Calculated properties

[DFT (r2SCAN)] triclinic CaGdTh(PO4)3 (P1) (remark: the magnetic order is undecided): max. atomic moment = 6.89 Bohr magnetons, μ0M = 0.38 T, ferromagnetic stabilization energy relative to the lowest competing magnetic order = 0.0 meV per magnetic atom